Task: estimate the Meep, on r2SCAN+rVV10 with the gap of HSE06 result for Pb3Zn3V2TeO14 (space group P321).
Answer: wire grid polarizer contrast ratio at 248 nm 10.9 dB and WGP transmission T (λ = 248 nm) 67 %